Calculated properties

Q: What does r2SCAN + spin-orbit coupling give for Cs6 Se1 Te2 [Immm]?
A: The valence-band spin splitting is 0.00 meV, the linear spin-splitting coefficient for holes is 0.00 eV Å, the conduction-band spin splitting is 0.00 meV and the SOC-induced spin-splitting parameter α (conduction band) is 0.00 eV Å.

Q: What does r2SCAN + spin-orbit coupling give for C17H22N2O2 [P1]?
A: The valence-band spin splitting is 0.00 meV and the conduction-band spin splitting is 0.00 meV.

Task: estimate the r2SCAN + spin-orbit coupling result for thoreaulite (SnTa2O6).
Answer: valence-band spin splitting 0.00 meV, linear spin-splitting coefficient for holes 0.00 eV Å, conduction-band spin splitting 0.00 meV and SOC-induced spin-splitting parameter α (conduction band) 0.00 eV Å

Q: What does r2SCAN + spin-orbit coupling give for C10H14Cl2N10O [P2/c]?
A: The valence-band spin splitting is 0.00 meV, the linear spin-splitting coefficient for holes is 0.00 eV Å, the conduction-band spin splitting is 0.00 meV and the SOC-induced spin-splitting parameter α (conduction band) is 0.00 eV Å.

Task: estimate the r2SCAN + spin-orbit coupling result for As1 Cd1 [Pbca].
Answer: valence-band spin splitting 0.00 meV, linear spin-splitting coefficient for holes 0.00 eV Å, conduction-band spin splitting 0.00 meV and SOC-induced spin-splitting parameter α (conduction band) 0.00 eV Å

Q: What does r2SCAN + spin-orbit coupling give for HgCdTe2 [Cm]?
A: The valence-band spin splitting is 0.00 meV, the linear spin-splitting coefficient for holes is 0.73 eV Å, the conduction-band spin splitting is 6 meV and the SOC-induced spin-splitting parameter α (conduction band) is 1.3 eV Å.

Q: What does r2SCAN + spin-orbit coupling give for C12H16O4 [P-1]?
A: The valence-band spin splitting is 0.00 meV, the linear spin-splitting coefficient for holes is 0.00 eV Å, the conduction-band spin splitting is 0.00 meV and the SOC-induced spin-splitting parameter α (conduction band) is 0.00 eV Å.

Q: What does r2SCAN + spin-orbit coupling give for KTl2Cl3 [Immm]?
A: The valence-band spin splitting is 0.00 meV, the linear spin-splitting coefficient for holes is 0.00 eV Å, the conduction-band spin splitting is 0.00 meV and the SOC-induced spin-splitting parameter α (conduction band) is 0.00 eV Å.

Task: estimate the r2SCAN + spin-orbit coupling result for C13H17BrN2O [P21].
Answer: valence-band spin splitting 10 meV, linear spin-splitting coefficient for holes 0.08 eV Å and conduction-band spin splitting 0.00 meV

Task: estimate the r2SCAN + spin-orbit coupling result for Ca2 Se4 Sr1 Zn1 [Cmcm].
Answer: valence-band spin splitting 0.00 meV, linear spin-splitting coefficient for holes 0.00 eV Å, conduction-band spin splitting 0.00 meV and SOC-induced spin-splitting parameter α (conduction band) 0.00 eV Å

Task: estimate the r2SCAN + spin-orbit coupling result for Ce1 Cs2 O12 Te3 [R-3m].
Answer: valence-band spin splitting 0.00 meV, linear spin-splitting coefficient for holes 0.00 eV Å, conduction-band spin splitting 0.00 meV and SOC-induced spin-splitting parameter α (conduction band) 0.00 eV Å

Q: What does r2SCAN + spin-orbit coupling give for Li3IO4 [Pmn21]?
A: The valence-band spin splitting is 5 meV, the conduction-band spin splitting is 13 meV and the SOC-induced spin-splitting parameter α (conduction band) is 0.28 eV Å.

Q: What does r2SCAN + spin-orbit coupling give for Cs2Pt(CO3)2 [C2/m]?
A: The valence-band spin splitting is 0.00 meV, the linear spin-splitting coefficient for holes is 0.00 eV Å, the conduction-band spin splitting is 0.00 meV and the SOC-induced spin-splitting parameter α (conduction band) is 0.00 eV Å.

Task: estimate the r2SCAN + spin-orbit coupling result for LiSrBr3 [C2/c].
Answer: valence-band spin splitting 0.00 meV, linear spin-splitting coefficient for holes 0.00 eV Å, conduction-band spin splitting 0.00 meV and SOC-induced spin-splitting parameter α (conduction band) 0.00 eV Å

Task: estimate the r2SCAN + spin-orbit coupling result for As2 Br6 Cl3 Cs3 [P-3m1].
Answer: valence-band spin splitting 0.00 meV, linear spin-splitting coefficient for holes 0.00 eV Å, conduction-band spin splitting 0.00 meV and SOC-induced spin-splitting parameter α (conduction band) 0.00 eV Å

Q: What does r2SCAN + spin-orbit coupling give for C4H8ClCuOS [P21/c]?
A: The valence-band spin splitting is 0.00 meV, the linear spin-splitting coefficient for holes is 0.00 eV Å, the conduction-band spin splitting is 0.00 meV and the SOC-induced spin-splitting parameter α (conduction band) is 0.00 eV Å.

Task: estimate the r2SCAN + spin-orbit coupling result for Br1 I2 Pb1 Tl1 [Cmcm].
Answer: valence-band spin splitting 0.00 meV, linear spin-splitting coefficient for holes 0.00 eV Å, conduction-band spin splitting 0.00 meV and SOC-induced spin-splitting parameter α (conduction band) 0.00 eV Å

Task: estimate the r2SCAN + spin-orbit coupling result for C6H16CdN2O11 [C2/c].
Answer: valence-band spin splitting 0.00 meV, linear spin-splitting coefficient for holes 0.00 eV Å, conduction-band spin splitting 0.00 meV and SOC-induced spin-splitting parameter α (conduction band) 0.00 eV Å

Task: estimate the r2SCAN + spin-orbit coupling result for C6H2K2N2O4 [Pnma].
Answer: valence-band spin splitting 0.00 meV, linear spin-splitting coefficient for holes 0.00 eV Å, conduction-band spin splitting 0.00 meV and SOC-induced spin-splitting parameter α (conduction band) 0.00 eV Å

Q: What does r2SCAN + spin-orbit coupling give for C4H4Li2O6 [P21/c]?
A: The valence-band spin splitting is 0.00 meV, the linear spin-splitting coefficient for holes is 0.00 eV Å, the conduction-band spin splitting is 0.00 meV and the SOC-induced spin-splitting parameter α (conduction band) is 0.00 eV Å.

Q: What does r2SCAN + spin-orbit coupling give for Cu2ZrTe2S [C2/m]?
A: The valence-band spin splitting is 0.00 meV, the linear spin-splitting coefficient for holes is 0.00 eV Å, the conduction-band spin splitting is 0.00 meV and the SOC-induced spin-splitting parameter α (conduction band) is 0.00 eV Å.

Q: What does r2SCAN + spin-orbit coupling give for Ac1 O8 Pa1 Si2 [I-4m2]?
A: The valence-band spin splitting is 0.00 meV and the conduction-band spin splitting is 38 meV.

Q: What does r2SCAN + spin-orbit coupling give for Bi1 In1 Ni2 Ti2 [I-42d]?
A: The valence-band spin splitting is 0.00 meV, the conduction-band spin splitting is 13 meV and the SOC-induced spin-splitting parameter α (conduction band) is 0.29 eV Å.

Q: What does r2SCAN + spin-orbit coupling give for As4 Ge1 Se8 [F-43m]?
A: The valence-band spin splitting is 2 meV, the linear spin-splitting coefficient for holes is 0.07 eV Å and the conduction-band spin splitting is 0.00 meV.